Calculated properties

bare Pt(111) vs. a-SiO2 (4.1 OH/nm²), initial uptake of MoCl5 after the inhibitor acetylacetone (enol) (100 Pa; a full layer wherever it stays), precursor gas at 10 Pa by transition-state theory on optB88-vdW//r²SCAN+rVV10 (no better than guessing on published processes) (remark: r2SCAN+rVV10 missed its lab check on sticking probabilities; first steps on ideal surfaces, not a film's selectivity; one patch of a glass that a learned potential made; the slab has a lower form; this approach missed its lab check on selectivity; uptake on SiO2 may be too low) => log10(R_Pt(111)/R_SiO2) for uptake at 250 °C -4.6, log10(R_Pt(111)/R_SiO2) for uptake at 400 °C -4.3, log10(R_Pt(111)/R_SiO2) for uptake at 550 °C -3.8